Simulation summary

## Al1 Ir4 Ta3 (space group P4/mmm)
DFT (r2SCAN) results
remark: metallic, and in good metals electrons carry most of the heat
Pugh's ratio B/G: 2.22
longitudinal acoustic velocity: 5.01 km s⁻¹
transverse sound velocity: 2.66 km s⁻¹
v$_{m}$: 2.97 km s⁻¹
Debye temperature (Θ$_{D}$): 357 K
theoretical minimum κ$_{L}$: 0.93 W/(m·K)

## Au4 Y1 (space group I4/m)
DFT (r2SCAN) results
remark: metallic, and in good metals electrons carry most of the heat
Pugh's ratio B/G: 4.51
longitudinal acoustic velocity: 3.25 km s⁻¹
transverse sound velocity: 1.35 km s⁻¹
v$_{m}$: 1.52 km s⁻¹
Debye temperature (Θ$_{D}$): 169 K
theoretical minimum κ$_{L}$: 0.46 W/(m·K)

## Ba2 S5 W1 (space group I4mm)
r2SCAN+rVV10 results
Pugh's ratio B/G: 1.87
longitudinal acoustic velocity: 3.81 km s⁻¹
transverse sound velocity: 2.13 km s⁻¹
v$_{m}$: 2.37 km s⁻¹
Debye temperature (Θ$_{D}$): 235 K
theoretical minimum κ$_{L}$: 0.50 W/(m·K)

## Ag3 S8 Sn1 Y3 (space group R$\bar{3}$m)
DFT (r2SCAN) results
Pugh's ratio B/G: 3.25
longitudinal acoustic velocity: 4.27 km s⁻¹
transverse sound velocity: 1.99 km s⁻¹
v$_{m}$: 2.24 km s⁻¹
Debye temperature (Θ$_{D}$): 236 K
theoretical minimum κ$_{L}$: 0.57 W/(m·K)

## Ag1 Ba1 In1 Se3 (space group P2$_{1}$/m)
r2SCAN+rVV10 results
Pugh's ratio B/G: 2.09
longitudinal acoustic velocity: 3.37 km s⁻¹
transverse sound velocity: 1.82 km s⁻¹
v$_{m}$: 2.03 km s⁻¹
Debye temperature (Θ$_{D}$): 203 K
theoretical minimum κ$_{L}$: 0.44 W/(m·K)

## TaMnFeAl (space group F-43m)
DFT (r2SCAN) results
remark: metallic, and in good metals electrons carry most of the heat
Pugh's ratio B/G: 2.10
longitudinal acoustic velocity: 5.16 km s⁻¹
transverse sound velocity: 2.79 km s⁻¹
v$_{m}$: 3.11 km s⁻¹
Debye temperature (Θ$_{D}$): 381 K
theoretical minimum κ$_{L}$: 1.0 W/(m·K)

## Al3 Cu1 Ge2 Tb3 (space group P$\bar{6}$2m)
DFT (r2SCAN) results
remark: metallic, and in good metals electrons carry most of the heat
Pugh's ratio B/G: 1.59
longitudinal acoustic velocity: 4.79 km s⁻¹
transverse sound velocity: 2.80 km s⁻¹
v$_{m}$: 3.11 km s⁻¹
Debye temperature (Θ$_{D}$): 343 K
theoretical minimum κ$_{L}$: 0.79 W/(m·K)

## Al5 Ba1 Cu2 (space group Immm)
DFT (r2SCAN) results
remark: metallic, and in good metals electrons carry most of the heat
Pugh's ratio B/G: 1.26
longitudinal acoustic velocity: 5.93 km s⁻¹
transverse sound velocity: 3.68 km s⁻¹
v$_{m}$: 4.06 km s⁻¹
Debye temperature (Θ$_{D}$): 456 K
theoretical minimum κ$_{L}$: 1.1 W/(m·K)

## Al1 Mg2 Pd1 (space group P6$_{3}$/mmc)
DFT (r2SCAN) results
remark: metallic, and in good metals electrons carry most of the heat
Pugh's ratio B/G: 1.76
longitudinal acoustic velocity: 5.81 km s⁻¹
transverse sound velocity: 3.30 km s⁻¹
v$_{m}$: 3.67 km s⁻¹
Debye temperature (Θ$_{D}$): 417 K
theoretical minimum κ$_{L}$: 1.0 W/(m·K)

## Ge1 Rh4 Sb3 Sr2 (space group P$\bar{4}$m2)
DFT (r2SCAN) results
remark: metallic, and in good metals electrons carry most of the heat
Pugh's ratio B/G: 3.33
longitudinal acoustic velocity: 4.15 km s⁻¹
transverse sound velocity: 1.92 km s⁻¹
v$_{m}$: 2.17 km s⁻¹
Debye temperature (Θ$_{D}$): 233 K
theoretical minimum κ$_{L}$: 0.58 W/(m·K)

## Ca1 Ni2 O4 (space group C2/c)
r2SCAN+U results
Pugh's ratio B/G: 3.19
longitudinal acoustic velocity: 5.85 km s⁻¹
transverse sound velocity: 2.75 km s⁻¹
v$_{m}$: 3.09 km s⁻¹
Debye temperature (Θ$_{D}$): 413 K
theoretical minimum κ$_{L}$: 1.3 W/(m·K)

## Ir2 Ni1 Sc4 (space group R$\bar{3}$m)
DFT (r2SCAN) results
remark: metallic, and in good metals electrons carry most of the heat
Pugh's ratio B/G: 2.50
longitudinal acoustic velocity: 4.89 km s⁻¹
transverse sound velocity: 2.50 km s⁻¹
v$_{m}$: 2.80 km s⁻¹
Debye temperature (Θ$_{D}$): 316 K
theoretical minimum κ$_{L}$: 0.79 W/(m·K)